HSE06+D3 gives a nanosheet of AgHS (Aem2, #39) (2 layers) (remark: doubtful) an effective mass of electrons of 0.81 m_0.